Compound	Symmetry	System	Functional	Remark	Result	expt.
TiNi4Au	F-43m, #216	-	WC	doubtful: it includes the strain energy of another functional's geometry	E_f -0.32 eV/atom	-
Ta9Cu	Cmmm, #65	at 4.5 GPa	HSE06	-	calculated band gap 0.00 eV	-
Cs3AsO2S2	Imm2, #44	-	r2SCAN	doubtful	m_h* (harmonic average over directions) 1.805 m0	-
Pd7Ni3	C2/m	-	LDA	-	net magnetic moment μ 0.45 μB per atom	-
TiSn2	Fddd, #70	-	HSE06	-	E_f -0.25 eV/atom	-
HfZrCo2Ni2Zn2	P-4m2	-	HSE06	doubtful: it includes the strain energy of another functional's geometry	E_f -0.18 eV/atom	-
La4Zn3	R-3	-	PET-MAD-S 1.6 (machine-learned potential)	-	arithmetic mean of the Voigt and Reuss shear moduli 10.67 GPa; Young's modulus (Voigt–Reuss–Hill average) 29.31 GPa; c11 57.95 GPa; c12 33.91 GPa; c13 28.64 GPa; c33 52.04 GPa	-
Co5NiSi6	C2/m, #12	-	BEEF-vdW	doubtful: it includes the strain energy of another functional's geometry	E_f -0.35 eV/atom	-
C6Cl4S4	P21/c	-	SOGGA	-	calculated band gap 0.98 eV	-
TcOF4	C2/c	-	rVV10	doubtful: two programs disagree under rVV10	E_f -2.03 eV/atom	-
Na6Si2O7	P2/c, #13	-1% biaxial strain in the (001) plane	r2SCAN	-	effective mass of electrons 0.49 m0	-
Ir4SiGe	Pmn21, #31	+3.6% shear strain between [100] and [001]	HSE06	-	calculated band gap 0.00 eV	-
PF3	Ama2, #40	-	GW (G0W0 from r²SCAN)	doubtful: the result may owe much to the strain of another method's geometry	R(589 nm) 2.219 %; index of refraction at 589 nm 1.350; index of refraction at 193 nm 1.410; imaginary refractive index (193 nm) 0.000	-
C4H6N2O4	P-1	at 1 GPa	rVV10	doubtful	effective mass of electrons 5.55 m0	-
Cs2NiBrCl5	I4mm, #107	+1.2% biaxial strain in the (001) plane	PBEsol	-	cell volume per atom 29.3 Å³ per atom	-
Gd2S3-type Y2O3	-	-	HSE06	-	maximum distance from O to its first-shell neighbors 2.687 Å	-
BaCu4As2	R-3m, #166	+1.6% biaxial strain in the (0001) plane	PBEsol	-	calculated band gap 0.00 eV	-
BaAl2HfO6	R-3, #148	-	DD-r²SCANH	-	absorption edge at α = 10 μm⁻¹ 8.149 eV; R(589 nm) 6.373 %; index of refraction at 589 nm 1.675; imaginary refractive index (589 nm) 0.000; index of refraction at 193 nm 1.854; imaginary refractive index (193 nm) 0.000	-
SbGaS2Se	Cmc21, #36	-	r²SCAN+D3(BJ)	-	crystal density 4.411 g/cm³; mean nearest-neighbor separation 2.371 Å; lattice parameter along the a axis 3.893 Å; unit-cell edge length b 21.24 Å; c 6.094 Å; mean bond length between the Sb site and its 6 nearest neighbours 2.806 Å	-
OII-HfO2	-	+2% uniaxial strain along [010], other dimensions held	HSE06	-	calculated band gap 5.12 eV	HfO2 (phase not stated): band gap = 6.0 eV (gate dielectric)
LaScO3	P2/c, #13	-	PBEsol	-	effective mass of electrons 1.32 m0	-
Na4CdAs2	R-3m, #166	-1.2% biaxial strain in the (0001) plane	optB88-vdW	-	cell volume per atom 27.7 Å³ per atom	-
Y3TaCo8	R3m, #160	-	SevenNet-l3i5 (machine-learned potential)	-	arithmetic mean of the Voigt and Reuss shear moduli 19.55 GPa; Young's modulus (Voigt–Reuss–Hill average) 55.53 GPa; c11 170.4 GPa; c12 133.8 GPa; c13 97.80 GPa; c33 112.7 GPa	-
CdGaSbTe	R3m, #160	-	r2SCAN	doubtful: the gap is so narrow that the bands may be inverted	m_h* (harmonic average over directions) 0.055 m0	-